Calculated properties

When an In atom (bonded to 5 O and 1 H; to 6 O without the defect; 2.08 Å from the defect) at an O vacancy holding one H (charge +1; as H on metal; the missing O was bonded to 4 In; nearest metals In at 2.1 Å, In at 2.1 Å, In at 2.4 Å, In at 2.5 Å and Ga at 3.4 Å) in amorphous In-Ga oxide (In:Ga = 2:1) is calculated with r2SCAN meta-GGA (remark: such values missed their lab check, which had only other elements; a learned potential made the glass), the ¹¹⁵In C_Q is -262 MHz and the EFG asymmetry parameter η is 0.38.
When the reaction AlH2(EtCp)* → AlH2* + (EtCp)* on Al/Ru-terminated RuAl(110) is calculated with harmonic transition-state theory on rev-vdW-DF2 (remark: this method missed its lab check on barriers; an adsorbate's ring lies on the surface, and has nearly left its metal; close to its periodic image, so may depend on the cell's size; the barrier may be too low, as DFT didn't follow the whole path), the log10 k_fwd (s⁻¹) at 200 °C is -0.1, the log10 k_fwd (s⁻¹) at 300 °C is 2.3 and the log10 k_fwd (s⁻¹) at 400 °C is 3.9.
We ran r2SCAN on r2SCAN+rVV10 geometries on a surface O atom (bonded to Ga and In, and to Sn of the adsorbate; 1.2 Å below the adsorbate-free surface's top heavy atom) beside the adsorbed product of the step O-SnMe3* + H2O → O-SnMe2(OH)* + CH4 (earlier: SnMe4 binds at O-H and loses Me as CH4) on amorphous InGaZnO₄ with 6.9 OH groups/nm² (adsorbed at an areal density of 0.86/nm²) (remark: one small patch, and a learned potential made the glass; the surface is metastable, as it has a lower form; the product may have lower forms) and found that its ground-state Bader charge of O is -1.28 e and its Bader charge on core-ionised O, counting the hole's positive charge is -0.79 e.
We ran r2SCAN meta-GGA on an In atom (bonded to 6 O; 2.50 Å from the defect) at interstitial H (charge -1; as a hydroxyl; nearest metals Ga at 2.4 Å, In at 2.5 Å, Ga at 2.7 Å, Zn at 2.7 Å and In at 2.7 Å) in amorphous oxide with a metal composition of In:Ga:Zn = 2:1:1 (remark: not checked against measurements; a learned potential made the glass; metals trap two of the electrons, and in HSE06 such forms are almost never as stable as charge +1; includes a lasting rearrangement of the glass; without the cell's charged background, about 0.2 eV higher per unit of positive charge; with the core hole its sign may differ) and found that its initial-state contribution to the In 1s binding energy shift from the average over In atoms in the defect-free film is -0.17 eV and its In 1s BE shift (initial state only, same atom, defective minus pristine) is 0.11 eV.
We ran rev-vdW-DF2 on the reaction SiH3N(CH3)2* → N(CH3)2* + SiH3* on Ru/Si-terminated CsCl-type RuSi(110) precovered with 4.1 N(CH3)2 per nm² (supercell area of 0.97 nm²) (remark: this method missed its lab check on clean surfaces' barriers; the saddle has no imaginary mode on a rigid slab; the surface itself rearranges; the layer rearranges into a higher form than its reference, and a lower one may exist; further bonds break past the saddle) and found that its transition-state energy referenced to the vapor-phase reactant is 0.86 eV and its TS energy shift, covered minus clean surface, gas-referenced is 1.86 eV.
We ran r2SCAN meta-GGA on molybdenum interstitial in amorphous Na₂Si₂O₅ (charge state q = +1, lowest-energy site per supercell, averaged over supercells) (remark: a learned potential made the glass) and found that its Bader charge of Mo is 1.43 e and its total magnetic moment is 3 μ_B.
We ran LAK on r2SCAN geometries on a Zn atom (bonded to 4 O; 3.58 Å from the defect) at an O vacancy holding two H (charge +2; as one H on metal and a hydroxyl; the missing O was bonded to 2 In and 2 Zn; nearest metals Zn at 1.9 Å, Zn at 1.9 Å, In at 2.6 Å, In at 2.9 Å and Zn at 3.3 Å) in amorphous InZnO_x (In/Zn = 1/5) (remark: such values missed their lab check; a learned potential made the glass) and found that its C_Q(⁶⁷Zn) is 31.1 MHz.
We ran r2SCAN meta-GGA on Be on Hf's site in HfZrO4 (Cmmm) (remark: this charge state isn't settled) and found that its on-site magnetic moment of Be in the +1 charge state, integrated over the PAW sphere is 0.00 μ_B.
We ran DFT (PBEsol) on the band of the symmetric N-H stretch of NH2 bonded to Si (2 modes per cell) at the reacting site after the step N-H* + HfCl4 → N-HfCl3* + HCl on (101)-oriented alpha-cristobalite SiO₂ with 4.9 surface NH₂ sites per nm² (1.6 nm² surface cell) (remark: not checked against measurements; one of several forms of this termination; the product may have lower forms; rough, from few k-points) and found that its in-plane infrared intensity I_x + I_y per cell is 52 km/mol.
We ran rev-vdW-DF2 on the reaction Al(CH3)3* → Al(CH3)2* + CH3* on Al/Sc-terminated Al3Sc(111) precovered with 2.5 Me-amd per nm² (2.03 nm² cell, Me-amd: N,N'-dimethylacetamidinate) (remark: the barrier may be too high, as the path starts above the reactants' lowest state; the surface itself rearranges; the layer rearranges into a higher form than its reference, and a lower one may exist) and found that its Al-C bond length in the transition state (breaking bond) is 2.57 Å, its modulus of the imaginary harmonic frequency of the transition structure on a rigid slab is 133 cm⁻¹, its transition-state net Bader charge of the adsorbate is -1.00 e and its ΔZPE‡ (forward) is 0.02 eV.
When wurtzite-type ZnO with sodium substituted on 4.17% and gallium on 4.17% of the cation sites (zero stress, one Zn₄₄Na₂Ga₂O₄₈ SQS supercell, coherent switching path through the planar layered-hexagonal structure) is calculated with r2SCAN+rVV10 (remark: this method missed its lab check; real films switch at far lower fields), the theoretical intrinsic coercivity from the steepest slope of the polarization-reversal path, forward is 17.0 MV/cm and the intrinsic coercive field from the maximum slope of the switching path, backward is 16.8 MV/cm.
We ran transition-state theory on HSE06-D3(BJ)//r2SCAN+rVV10 on the reaction N2H4(g) → N2H3* + H* (dissociative adsorption; N2H3 goes to the In adatom and H to the N rest atom) at an adatom and the nearest rest atom (bare In and bare N) on clean In-adatom InN(0001̄)-(2×2) surface (1.30 nm² supercell) (remark: r2SCAN+rVV10 missed its lab check on barriers) and found that its log10[k(400 °C)/s⁻¹], starting from the adsorbed state is 11.1, its log10[k(550 °C)/s⁻¹], starting from the adsorbed state is 11.4 and its log10[k(700 °C)/s⁻¹], starting from the adsorbed state is 11.6.
When the reaction N2O* → N2* + O* on Ir(111) precovered with 2.9 PF3 per nm² (1.03 nm² cell) is calculated with harmonic transition-state theory on r2SCAN+rVV10//rev-vdW-DF2 (remark: the same calculation in rev-vdW-DF2 missed its lab check on clean surfaces' barriers), the log10 k_fwd (s⁻¹) at 200 °C is 12.2, the log10 k_fwd (s⁻¹) at 300 °C is 12.3, the log10 k_fwd (s⁻¹) at 400 °C is 12.4, the log10 k_b (s⁻¹ per site, unit coverages) at 300 °C is -8.3 and the decadic logarithm of the reactive sticking coefficient at 300 °C in the absence of blocking by the layer is 0.0.
When the reaction of SiH₃N(CH₃)₂ with PH₃ to form CH₃N(CH₃)SiH₂PH₂ and H₂ in the gas phase is calculated with r2SCAN-D4//ωB97X-D3(BJ), the enthalpy change of the reaction at 298 K is -20.1 kJ mol⁻¹.
When F on O's site next to Y on Zr's site in monoclinic ZrO2 (P21/c) (charge -1, spin 1/2, on the O site with 3 Zr at a mean 2.09 Å, about C1 symmetry, nucleus: Zr with 7 O at 2.08 to 2.26 Å, 3.24 Å from the atom with the most spin) is calculated with PBEsol on HSE06 geometries, the spin density integrated over the atom's Voronoi cell is 0.144 electrons.
When an ordered monolayer of the alcohol C18H38O (R-OH → RO* + H*, R = octadecyl, H* on a surface anion) on bare rutile GeO2(110) (3.74 molecules per nm², 2 per cell) is calculated with rev-vdW-DF2 (remark: this kind of calculation missed its lab check; sensitive to the slab's thickness; protons moved, so the layer isn't quite the equation's product), the height of the monolayer's topmost atom above that of the uncoated surface, excluding hydrogen atoms is 16.4 Å.
When C on Si's site with added F near the interface of nitrided SiO2 on the polar faces of 4H-SiC (d = 3.2 Å into 4H-SiC, interface 1, 4H-SiC (0001) (Si face)/nitrided SiO₂) is calculated with r2SCAN meta-GGA (remark: one site in one model; the passivant doesn't stay bonded at the defect; not checked against measurements), the binding energy with respect to atomic F (positive = exothermic binding), q = +1 → +1 is 2.13 eV and the BE vs. free F atom (E_F at 4H-SiC VB edge, positive = bound) is 2.13 eV.
We ran HSE06+D3(BJ) on interstitially incorporated H close to where an amorphous Al₂O₃ film meets a single layer of MoS₂ (0.4 Å into the amorphous Al2O3 from interface 1, bonded to 1 O at charge +1, bonded to 1 S at charge -1, Fermi level at the VBM of monolayer MoS2, against H2 molecules) (remark: one site in one model; not checked against measurements) and found that its formation energy for a defect charge of +1 is -2.22 eV and its formation energy for a defect charge of -1 is 3.22 eV.
When the F dopant at the O site of amorphous In-Zn-O with cation ratio In:Zn = 1:3 (O site whose first shell was Zn (1.95, 2.00, 2.03 Å) and In (2.05 Å), electron chemical potential at the CBM, atomic chemical potentials set by ½F₂ and ½O₂) is calculated with HSE06 (relaxed in HSE06) (remark: a learned potential made the glass; not checked against measurements; one site in one model; includes a lasting rearrangement of the glass), the energy of formation for charge state +1 is -1.13 eV.
When Si on Al's site next to Zr on Al's site in wurtzite AlN (P63mc) (charge 0, C1 symmetry) is calculated with RPBE at r2SCAN's lattice, the length of the shortest Si–N bond at the defect center is 1.712 Å.
We ran r2SCAN on HSE06 geometries on the yttrium–oxygen complex (Y_Al–Oᵢ) in alpha-alumina (charge +2, spin 1, about C1 symmetry, nucleus: Y with 8 O at 2.07 to 2.96 Å, part of the defect, 4.21 Å from the atom with the most spin) (remark: the isotropic part lacks core polarization) and found that its isotropic hyperfine constant a of yttrium-89 is -3.82 MHz and its anisotropic ⁸⁹Y hyperfine parameter b (A∥ = a + 2b) is -1.37 MHz.
We ran PBEsol on HSE06 geometries on the strontium–lithium complex (Sr_Hf–Liᵢ) in baddeleyite-type hafnium oxide (0 charge state, S = 1/2, symmetry close to C1) (remark: this charge is never the stable one) and found that its total net spin on hafnium atoms is -0.02 electrons, its total net spin on lithium atoms is 0.00 electrons, its total net spin on oxygen atoms is 1.01 electrons and its total net spin on strontium atoms is 0.01 electrons.
When P on Ge's site next to Sb on Ge's site in diamond-cubic Ge (Fd-3m) (net spin 1 μB at charge +1 and 0 μB at charge 0) is calculated with HSE06 hybrid DFT (remark: one charge is never the lowest (negative U); it has rearranged away from the named sites; the pair isn't bound at some charges; from an extrapolated curve; such values missed their lab check), the Franck–Condon shift d_FC in charge state +1, from the geometry of charge state 0 is 0.74 eV and the Franck–Condon shift d_FC in charge state 0, from the geometry of charge state +1 is 0.51 eV.
When the reaction CH3CH(CH3)OH* → CH3CH(CH2)OH* + H* on Ru(0001) precovered with 2.0 CH2CHCHCH2 per nm² (1.02 nm² cell) is calculated with harmonic transition-state theory on rev-vdW-DF2 (remark: this method missed its lab check on clean surfaces' barriers; any barrier to entering the layer is left out; may be too fast, as any rise to the separated fragments isn't counted), the decadic logarithm of the reactive sticking coefficient at 300 °C in the absence of blocking by the layer is -4.4.
When the reaction B-N + HBr → B-Br + H-N of one molecule with one B-N bond in non-crystalline sp² BN (mean value for 3 representative bonds) is calculated with r2SCAN+rVV10 (remark: this method missed its lab check on reaction energies; the glass is a bond-switching model; many such bonds gave no path; at some sites the attacked bond doesn't fully break), the ΔE_rxn (vs. free molecule + empty glass, negative = favourable) is 1.39 eV.
We ran rev-vdW-DF2 on the surface reaction Mo(HBr)(NH₂)Br(ads) → Mo(NH₂)Br(ads) + HBr(ads) on Mo/N-terminated β-Mo₂N(001) (remark: this method missed its lab check) and found that its reaction barrier measured from the adsorbed reactant is 0.13 eV.
We ran optB88-vdW//rev-vdW-DF2 on Br loss from MoO₂Br₂* to give MoO₂Br* and Br* on the Si-terminated (110) facet of Mo₃Si already carrying 17.7 Mo adatoms per nm² (supercell area of 1.35 nm²) (remark: the same calculation in rev-vdW-DF2 missed its lab check on clean surfaces' barriers; the clean surface's value is doubtful) and found that its TS energy shift, covered minus clean surface, gas-referenced is -4.58 eV.
When migration of the Au_Nb–V_Nb pair in body-centered cubic niobium (path: the lowest for long-range travel) is calculated with DFT (PBEsol) (remark: an unconfirmed saddle), the migration energy is 1.00 eV.
We ran ωB97M-V/C-PCM//B3LYP-D4 on the breaking of the Ta-O bond in a cluster model of Ta₂O₅, TaO(OH)₂-OTaO(OH)₂, on reaction with HF₂⁻ in the aqueous phase (3 additional explicit water molecules, 1 M etchant, pathway in which the metal first binds the incoming group) (remark: this method missed its lab check; the change with temperature is unreliable; the metal has fewer neighbors than in many solids, so may react far more easily than its film; the metal may hold too few waters; ωB97M-V's barriers on metals are below measured ones; forms with a further bridge, which can be much lower, were left out) and found that its log10 of the Eyring rate constant per bond (s⁻¹) at 80 °C and 1 M etchant is 0.6.
When gaseous ZnCl(NiPr2) (name: chloro(diisopropylamido)zinc) is calculated with G0W0@ωB97X-D3(BJ)//ωB97X-D3(BJ) (remark: not checked against measurements), the ionization energy of occupied level 8, counted from the highest, degenerate levels grouped is 12.9 eV, the ionization energy of occupied level 9, counted from the highest, degenerate levels grouped is 14.0 eV, the ionization energy of occupied level 10, counted from the highest, degenerate levels grouped is 14.1 eV, the ionization energy of occupied level 11, counted from the highest, degenerate levels grouped is 14.4 eV, the ionization energy of occupied level 12, counted from the highest, degenerate levels grouped is 14.8 eV and the ionization energy of occupied level 13, counted from the highest, degenerate levels grouped is 15.4 eV.
We ran HSE06 on r2SCAN geometries on a Zn atom (bonded to 4 O; 2.20 Å from the defect) at an O vacancy (charge +2; the missing O was bonded to 1 In, 2 Ga and 1 Zn; nearest metals Zn at 2.2 Å, Ga at 2.3 Å, Ga at 2.4 Å, In at 2.5 Å and Zn at 3.4 Å) in amorphous oxide with a metal composition of In:Ga:Zn = 3:1:2 (remark: such values missed their lab check; a learned potential made the glass) and found that its C_Q(⁶⁷Zn) is 35.5 MHz.
When an O atom (bonded to 1 In and 2 Zn; 2.82 Å from the defect) at an O vacancy with one H 3.1 Å away (charge -1; as H on metal; the missing O was bonded to 1 In, 1 Ga and 2 Zn; the metals nearest to the vacant site are In at 1.7 Å, In at 2.1 Å, Zn at 2.2 Å, Ga at 2.7 Å and Zn at 3.2 Å) in amorphous In-Ga-Zn oxide (In:Ga:Zn = 1:1:2) is calculated with HSE06 on r2SCAN geometries (remark: such values missed their lab check; a learned potential made the glass; metals trap two of the electrons, and in HSE06 such forms are almost never as stable as charge +1; includes a lasting rearrangement of the glass), the NQCC C_Q for ¹⁷O is 4.33 MHz.